Simulation summary

Compound & Symmetry & Case & Method & Remark & Result & expt. \\
\hline
CdAg2GeSe2Te2 & C2, no. 5 & +1% uniaxial deformation along [010] & M06-SX & - & calculated band-gap energy 0.85 eV & - \\
Y2S3 & Fddd, no. 70 & - & DFT (r2SCAN) & - & D_calc 3.490 g/cm3; mean nearest-neighbor separation 2.723 Å; lattice parameter a 7.960 Å; lattice constant b 11.10 Å; cell length c 23.60 Å; average distance from the Y site to its 6 nearest neighbors 2.746 Å & Y2S3 (δ, P21/m): density = 3.87 g/cm³ \\
graphite (C) & P63/mmc, no. 194 & initial structure: P63/mmc & r2SCAN+rVV10 & without LO-TO splitting & maximum zone-center phonon frequency (no LO-TO splitting) 1602 cm⁻¹ & highest zone-centre phonon = 1587 cm⁻¹ (graphite, single crystal, E1u mode, infrared-active) \\
ordered Hg2Se0.5S0.5Po & I-4, no. 82 & - & DFT (r2SCAN) & - & E_form -0.14 eV per atom & - \\
Ru2Co2Ni & P2/m & -3% biaxial strain in the (001) plane & DFT (r2SCAN) & - & longest Co bond length in the first coordination shell 2.642 Å; lattice strain Δd/d_0 of the (001) planes 1.849 % & - \\
WFeMo8 & P-1, no. 2 & - & PBEsol+SOC & not the ground state & net magnetization 0.26 Bohr magnetons per atom & - \\
Ac2SeSBr2 & P-4m2 & +1.5% biaxial strain in the (001) plane, other dimensions held & DFT (PBEsol) & without LO-TO splitting & maximum zone-center phonon frequency (no LO-TO splitting) 204 cm⁻¹ & - \\
Sr3AsIBr2 & P4/mmm, no. 123 & - & DFT (LDA) & - & wavenumber of the lowest-lying optical phonon at the Brillouin zone centre (negative if imaginary) -32.70 cm⁻¹ & - \\
SnPbSSe & P2/m, no. 10 & -1% uniaxial deformation along [100] & hybrid DFT (HSE06) & - & strain energy 1.051 meV/atom; uniaxial tensile stress (negative in compression) -1.341 GPa & - \\
ZrNbWN3 & P-3m1 & - & MS-PBEl & - & cell volume per atom 10.9 Å³ per atom & - \\
Al2CdSeTe3 & P1, no. 1 & - & DFT (r2SCAN) & - & cell volume per atom 31.3 Å³ per atom & - \\
Ga2ZnAgSr & I-4m2, no. 119 & - & hybrid DFT (HSE06) & - & cell volume per atom 21.6 Å³ per atom & - \\
MgZrSe2 & P63/mmc & - & DFT (r2SCAN) & doubtful & hole effective mass m_h* harmonically averaged over directions 0.384 m_0 & - \\
BiZnI & Cmcm, no. 63 & +0.8% uniaxial deformation along [001] & rVV10 & - & strain energy 0.221 meV/atom; uniaxial tensile stress (negative in compression) 0.241 GPa & - \\
B5P2AsBi2 & C2, no. 5 & - & DFT (PBEsol) & - & wavenumber of the lowest-lying optical phonon at the Brillouin zone centre (negative if imaginary) 117.0 cm⁻¹; ε_∞ (isotropic average) 12.77; direction-averaged n(0) 3.573 & - \\
CaK2IBr3 & Cm, no. 8 & +3% [010] uniaxial strain, lateral dimensions fixed & MACE-MPA-0 (machine-learned potential) & - & strain energy 2.981 meV/atom; uniaxial tensile stress (negative in compression) 0.846 GPa & - \\
HfCo2Cu & P4/mmm & - & DFT (LDA) & - & D(E) averaged from about 0.2 eV below to about 0.2 eV above E_F 1.075 states/eV per atom; Fermi velocity averaged over the Fermi surface 1.846 10⁵ m/s; spin polarization around the Fermi energy -59.40 %; highest spin moment of any atom 0.334 μB & - \\
HgCuAgSiSe4 & I-4, no. 82 & - & DFT (r2SCAN) & - & cell volume per atom 24.1 Å³ per atom & - \\
Ti3SiC & Pm-3m, no. 221 & lattice fixed to that of Ti3GaC & hybrid DFT (HSE06) & without LO-TO splitting & maximum zone-center phonon frequency (no LO-TO splitting) 690 cm⁻¹ & - \\
AlAuNb & P-6m2, no. 187 & lattice fixed to that of HfAuAl & GAM & - & D(E) averaged from about 0.2 eV below to about 0.2 eV above E_F 0.721 states/eV per atom; Fermi velocity averaged over the Fermi surface 2.419 10⁵ m/s; direction-averaged Drude plasma frequency 2.620 eV; ħω_p,ab 2.666 eV; intraband plasma energy for polarisation parallel to the c axis 2.525 eV; (ρλ)_avg over directions 18.10 10⁻¹⁶ Ω m² & - \\
MoWTaHf & Cmm2, no. 35 & lattice fixed to that of TiTaWMo & r2SCAN+SOC & - & D(E) averaged from about 0.2 eV below to about 0.2 eV above E_F 0.877 states/eV per atom; Fermi velocity averaged over the Fermi surface 4.585 10⁵ m/s & - \\
ordered In0.5Al0.5P0.5Sb0.5 & Pmc21, no. 26 & - & DFT (PBEsol) & - & effective mass of electrons 0.13 m_0 & - \\
Ga3Cu2Sr & P6/mmm, no. 191 & - & DFT (r2SCAN) & - & D_calc 6.688 g/cm3; mean nearest-neighbor separation 2.672 Å; lattice parameter a 5.463 Å; cell length c 4.072 Å; average distance from the Cu site to its 6 nearest neighbors 2.575 Å & - \\
Al3NiAg2Ti2Hf & Amm2, no. 38 & - & AM05 & - & E_form -0.30 eV per atom & - \\